First-principles data

bare Ir(111), surface Ir atom (bonded to 9 Ir, and to Cl of the adsorbate; level with the adsorbate-free surface's top heavy atom; one of 6 alike) beside the adsorbed product of the step TiCl3* → TiCl2* + Cl* (earlier: TiCl4 dissociates at its bond to Cl), coverage 0.98 per nm²
functional: r²SCAN+rVV10
remark: the product may have lower forms
shortest Ir-Ir bond distance: 2.63 angstrom
largest bond length d(Ir–Ir): 2.79 angstrom
surface–adsorbate Ir–Cl bond length: 2.49 angstrom